| compound | space group | theory | remark | result |
|---|---|---|---|---|
| Y3Sc2Al3 | Immm, orthorhombic | r2SCAN meta-GGA | - | interband ε2 (0.5 eV) 19; interband ε2 (0.75 eV) 21; interband ε2 (1 eV) 27; interband ε2 (1.25 eV) 28; interband ε2 (1.5 eV) 28; interband ε2 (2 eV) 25 |
| NiMnSe2 | P-3m1, trigonal | r2SCAN meta-GGA | - | bulk over shear modulus 2.14; longitudinal sound speed 4.57 km/s; transverse sound speed 2.45 km/s; mean sound speed 2.74 km/s; Debye temperature 312 K; minimum lattice thermal conductivity 0.77 W/(m K) |
| Rb2NaUBr6 | P21/c, monoclinic | r²SCAN+U | - | formation energy -1.91 eV per atom |
| Cs2PS5 | P-1 | r²SCAN+rVV10 | - | electron density of states mass 5.5 m_e; effective density of conduction states at 300 K 3.2e+20 per cm³; distance to the next conduction band 0.48 eV; hole mass 3.7 m_e; hole density of states mass 4.8 m_e; effective density of valence states at 300 K 2.6e+20 per cm³ |
| Ti5Ga2As | Amm2, orthorhombic | r2SCAN meta-GGA | - | mean Bader charge (Ti) 1.06 e; mean Bader charge (Ga) -1.73 e; mean Bader charge (As) -1.86 e |
| LaRh | P63/mmc, hexagonal | r2SCAN meta-GGA | metallic, and in good metals electrons carry most of the heat | electronic thermal conductivity by Wiedemann Franz at 300 K 33 W/(m K); bulk over shear modulus 3.29; longitudinal sound speed 3.83 km/s; transverse sound speed 1.78 km/s; mean sound speed 2.01 km/s; Debye temperature 205 K; minimum lattice thermal conductivity 0.48 W/(m K) |
| Tl2CdBr2F2 | I4/mmm, tetragonal | r²SCAN+rVV10 shifted to the HSE06 gap | - | onset of direct absorption at 1 per μm 4.03 eV; calculated onset above band gap 1.07 eV; onset of direct absorption at 10 per μm 4.33 eV; direct absorption at 589 nm 0.00 per μm; efficiency of an ideal solar cell 0.5 μm thick by direct absorption 0.0 % |
| NdBr2F | R3m, rhombohedral | r²SCAN+rVV10 | - | nearest neighbours (Nd–F) 2.37 Å; nearest neighbours (Nd–Br) 3.07 Å |
| VO(S2O7)(SO4) | P-1 | r²SCAN+rVV10 | - | mean Bader basin volume (V) 6.7 Å³; mean Bader basin volume (S) 3.7 Å³; mean Bader basin volume (O) 15.0 Å³ |
| TiTaNi6 | P-6m2 | r2SCAN meta-GGA | - | permittivity at 633 nm (ε1) 15; permittivity at 633 nm (ε2) 41 |
| RbNaNiAs2 | Cmcm, orthorhombic | r2SCAN meta-GGA | - | gap slope with pressure -24.3 meV/GPa; calculated gap slope with log volume 0.69 eV; calculated least direct gap slope with log volume 0.36 eV; hydrostatic bulk modulus 28.5 GPa |
| potassium strontium orthophosphate | Pnma, orthorhombic | r²SCAN shifted to the HSE06 gap | - | refractive index at long wavelengths 1.64; electronic permittivity 2.68; refractive index at 589 nm 1.65; birefringence at long wavelengths 0.011; birefringence at 589 nm 0.011; Abbe number 76 |
| CaZnSn | P63mc | r2SCAN meta-GGA | - | absorption of a small sphere in water (400 to 700 nm) 8.9 μm²/μm³; absorption of a small sphere in water (700 to 1350 nm) 1.3 μm²/μm³ |
| magnesium monosulfide | R3m, rhombohedral | r2SCAN meta-GGA | - | bulk over shear modulus 2.83; longitudinal sound speed 6.53 km/s; transverse sound speed 3.20 km/s; mean sound speed 3.60 km/s; Debye temperature 378 K; minimum lattice thermal conductivity 0.90 W/(m K) |
| Zn2PdCl8 | C2/m | r²SCAN+rVV10 | - | hole mass (along b) 1.4 m_e; hole mass (at 20° from [101]) 3.3 m_e; hole mass (at 21° from [10−1]) 6.9 m_e |
| Li4MgPt2Zn | P-4m2, tetragonal | r2SCAN meta-GGA | - | formation energy -0.56 eV per atom |
| LuRhGe | Pnma, orthorhombic | r2SCAN meta-GGA | - | unscreened plasma energy of free electrons 3.01 eV; least unscreened plasma energy over polarisations 2.46 eV; lowest plasmon 16.57 eV; sunlight absorbed by an opaque piece 50 %; daylight through a 10 nm film 29 %; width of hyperbolic range 0.00 eV |
| C10H24CdCl2N4S2 | P-1 | r²SCAN+rVV10 | - | hole mass (along a) 2.2 m_e; hole mass (at 14° from c) 23 m_e |
| Sr6IrGa | Amm2, orthorhombic | r2SCAN meta-GGA | - | electrons per atom (filled shells, Ir 5d) 8.6; band centre from the Fermi level (filled shells, Ir 5d) -2.27 eV; electrons per atom (filled shells, Ga 4s) 1.6; band centre from the Fermi level (filled shells, Ga 4s) -6.23 eV; electrons per atom (filled shells, Ga 4p) 2.8; band centre from the Fermi level (filled shells, Ga 4p) -2.30 eV |
| CuSnF6 | P-1, triclinic | r2SCAN meta-GGA | - | gap slope with pressure -15.7 meV/GPa; calculated gap slope with log volume 0.36 eV; calculated least direct gap slope with log volume 0.37 eV; log moment slope with log volume -0.06; hydrostatic bulk modulus 23.1 GPa |
| Rb2AgNbS4 | Fddd, orthorhombic | r²SCAN+rVV10 | - | mean Bader basin volume (Rb) 28.7 Å³; mean Bader basin volume (Ag) 22.1 Å³; mean Bader basin volume (Nb) 13.9 Å³; mean Bader basin volume (S) 34.5 Å³ |
| Mg3Rh2Pd | P4/mmm, tetragonal | r2SCAN meta-GGA | - | volume 15.0 Å³ per atom |
| AuCrTe2 | R-3m, rhombohedral | r²SCAN+rVV10 | - | elastic constant (C11) 69.5 GPa; elastic constant (C12) 25.5 GPa; elastic constant (C13) 40.8 GPa; elastic constant (C33) 220 GPa; elastic constant (C44) 4.3 GPa; elastic constant (C14) 1.8 GPa |
| FeGeOTe | P212121 | r2SCAN meta-GGA | - | magnetic moment 0.00 μB per atom |